DFT-HSE06 gives Ge replacing P (Ge$_{\mathrm{P}}$) in BiMg$_{2}$PO$_{6}$ (space group Cmcm, orthorhombic) (1 out of 4) a computed maximum gap around the Fermi energy of 3.041 eV, a computed E$_{LUMO}$ − E$_{HOMO}$ of 1.785 eV, a total spin moment per cell of 1 μ_B and a largest local magnetic moment (spin contribution) of 0.736 μ_B.